Computed values

## (010)-oriented LiC surface in Immm, no. 71, 12.1 Å film
PBEsol+D3 results
electron affinity (EA): 3.5 eV

## lautite (CuAsS) in Pnma, (100) surface, 11.2 Å film
PBE+D3 results
electron affinity (EA): 4.2 eV